DFT results

Crystal & Space group & Case & experiment & Theory & Remark & Result \\
\hline
RbBrI6 & C2/m & on the lattice of CsBrI6 & - & r²SCAN & - & strong-absorption onset (α = 10 μm⁻¹) 1.834 eV; reflectivity R(λ = 589 nm) 26.38 %; index of refraction n for 589 nm light 2.743; index of refraction n for 193 nm light 1.856; extinction coefficient κ (λ = 193 nm) 0.268 \\
tetragonal SrMnP & P4/nmm, no. 129 & at 3 GPa & - & r²SCAN & - & computed energy band gap 0.00 eV \\
trigonal CaPAsO$_{6}$ & P312, no. 149 & - & - & revTPSS & - & effective mass of electrons 0.56 m₀ \\
Ca2AuO2Cl & R-3m & -1% biaxial strain in the (0001) plane & - & HSE & - & volume per atom 18.8 Å³ per atom \\
hexagonal SrMgAl$_{4}$ & P6/mmm, no. 191 & - & - & rSCAN & - & density of states within about 0.2 eV of the Fermi energy 0.471 states/eV per atom \\
wurtzite-stannite Cu$_{2}$GeS$_{4}$Zn & - & - & - & DFT-LDA & - & hole conductivity effective mass (directional harmonic mean) 0.377 m₀ \\
trigonal InAl$_{3}$AsSb$_{3}$ & P3m1, no. 156 & - & - & r²SCAN & - & effective mass of electrons 0.09 m₀ \\
rhombohedral HfInSe$_{2}$ & R$\bar{3}$m, no. 166 & - & - & GGA-PBEsol & - & volume per atom 26.2 Å³ per atom \\
cubic Be$_{3}$HgS$_{4}$ & P$\bar{4}$3m, no. 215 & - & - & r²SCAN & - & effective mass of electrons 0.22 m₀ \\
tetragonal YGaSnSi & P4/mmm, no. 123 & ε$_{biax}$ = +3% in the (110) plane & - & HSE & - & computed energy band gap 0.00 eV \\
triclinic C$_{10}$H$_{7}$As$_{3}$ & P$\bar{1}$, no. 2 & - & - & r2SCAN+D3(BJ) & - & ΔH$_{f}$ 0.23 eV/atom \\
rhombohedral IrAuF$_{6}$ & R$\bar{3}$, no. 148 & - & - & MACE-MPA-0 (machine-learned potential) & - & elastic tensor component C$_{11}$ 19.92 GPa; elastic tensor component C$_{12}$ 16.17 GPa; elastic tensor component C$_{13}$ 14.16 GPa; elastic tensor component C$_{33}$ 28.29 GPa; elastic tensor component C$_{44}$ -6.97 GPa \\
Eu2H3I & P-3m1 & - & - & HSE & - & ΔH$_{f}$ -0.98 eV/atom \\
rhombohedral ordered SnS$_{0.25}$Te$_{0.75}$ & R3m, no. 160 & cell parameters taken from Ge$_{4}$STe$_{3}$ & - & MACE-MPA-0 (machine-learned potential) & - & G$_{Hill}$ 15.80 GPa; E$_{Hill}$ 44.40 GPa; elastic tensor component C$_{11}$ 102.5 GPa; elastic tensor component C$_{12}$ 52.51 GPa; elastic tensor component C$_{13}$ 77.49 GPa; elastic tensor component C$_{33}$ 84.64 GPa \\
Cu5Fe & Cmmm & - & - & r2SCAN+rVV10 & - & density of states within about 0.2 eV of the Fermi energy 0.469 states/eV per atom; electron spin polarization in an energy window around E$_{F}$ -42.24 %; largest local magnetic moment (spin contribution) 3.101 Bohr magnetons \\
Sn3Si2 & R-3m & - & - & MACE-MPA-0 (machine-learned potential) & - & volume per atom 28.9 Å³ per atom \\
MgNb5O12 & C2 & - & - & r2SCAN+D3(BJ)-ATM & - & density of states within about 0.4 eV of the Fermi energy 0.271 states/eV per atom \\
tetragonal CaAgZnSi$_{2}$ & I$\bar{4}$m2, no. 119 & - & - & HISS & - & elastic tensor component C$_{33}$ 165.6 GPa; elastic tensor component C$_{44}$ 60.60 GPa; ν$_{H}$ 0.228; longitudinal wave velocity of the polycrystalline aggregate 5.588 km/s; S-wave velocity of the polycrystalline material 3.317 km/s; Debye temperature Θ$_{D}$ from the average sound velocity 413.1 K \\
Ge2TeSe6 & C2/m & +0.8% biaxial strain in the (010) plane & - & rev-vdW-DF2 & - & density of states within about 0.2 eV of the Fermi energy 0.230 states/eV per atom; E$_{strained}$ − E$_{unstrained}$ 0.539 meV/atom; mean in-plane normal stress in the tension-positive convention 0.501 GPa \\
C12H4I4O2S4 & P-1 & - & - & MACE-MPA-0 (machine-learned potential) & doubtful: it includes the strain energy of another functional's geometry & ΔH$_{f}$ 0.01 eV/atom \\
trigonal InGaAlN$_{3}$ & P3m1, no. 156 & - & - & r²SCAN & - & computed E$_{g}$^dir 1.191 eV \\
monoclinic BaPd$_{2}$S$_{4}$ & P2$_{1}$/m, no. 11 & ε$_{biax}$ = +0.8% in the (001) plane & - & PET-OMat-S (machine-learned potential) & - & E$_{strained}$ − E$_{unstrained}$ 0.688 meV/atom; mean in-plane normal stress in the tension-positive convention 0.588 GPa \\
L12 FePd3 & Pm-3m & no spin & FePd3 (cP4, L1_2 type, Pm-3m): a = 3.851 Å & r²SCAN & - & cell length a 3.810 Å; D$_{calc}$ 11.26 g/cc; mean NN distance 2.694 Å \\
orthorhombic CaV$_{4}$O$_{10}$ & Pmm2, no. 25 & spin polarization neglected & - & GGA-PBEsol & - & density of states within about 0.4 eV of the Fermi energy 0.478 states/eV per atom; energy relative to the ferromagnetically initialized configuration 18.92 meV per V atom \\